{"formula": "Hf2RuNi(110) surface", "sg": "P4/mmm, #123", "case": "6.8 Å film", "xc": "PET-OMat-S (machine-learned potential)", "γ_surf [J m-2]": 1.7}